Calculated properties

YGa3 in Pm-3m, No. 221 (-3% (001) biaxial strain) was studied in DFT (r2SCAN) (remark: doubtful), where its mean Fermi velocity equals 7.432 10⁵ m/s.
Within LDA (VWN), P in I4/mmm, No. 139 (remark: doubtful) is found to have a mean Fermi velocity of 12.46 10⁵ m/s.
Within DFT-PBEsol, Ag3Cd in Pm-3m, No. 221 (cell parameters taken from Ag3In) (remark: doubtful) is found to have a mean Fermi velocity of 12.71 10⁵ m/s.
Within DFT-PBEsol, B19 VPt in Pmma, No. 51 (uniaxial strain ∥ [100]: +3.6%, transverse dimensions constant) is found to have a mean Fermi velocity of 2.987 10⁵ m/s, an energy relative to the unstrained cell of 24.12 meV/atom and a uniaxial stress, positive in tension of 14.85 GPa.
AuInSTe in R3m, No. 160 was studied in rSCAN (remark: doubtful), where its mean Fermi velocity equals 3.836 10⁵ m/s.
Within hybrid DFT (HSE06), PbGa2 in I4/mmm, No. 139 (remark: doubtful) is found to have a mean Fermi velocity of 12.74 10⁵ m/s.
HfPd2In in P4/mmm, No. 123 was studied in OFR2 (remark: doubtful), where its mean Fermi velocity equals 5.265 10⁵ m/s.
ScP in Pm-3m, No. 221 was studied in mBEEF (remark: doubtful), where its mean Fermi velocity equals 3.463 10⁵ m/s.